Calculated properties

Within r²SCAN, an In atom (neighbours O at 2.08, 2.12, 2.15, 2.22 and 2.31 Å; H at 1.91 Å; nearest metal Zn at 3.12 Å; 1.91 Å from the defect) at an O vacancy holding two H (charge +2; as one H on metal and a hydroxyl; the missing O was bonded to 4 In; nearest metals In at 2.3 Å, In at 2.3 Å, In at 2.3 Å, In at 2.6 Å and Ga at 3.6 Å) in low-density a-InGaZnO4 (ρ = 5.53 g/cm³) (remark: such values missed their lab check, which had only other elements; a learned potential made the glass) is found to have a C_Q (e²qQ/h) of ¹¹⁵In of -178 MHz and an electric-field-gradient (EFG) asymmetry η of 0.51.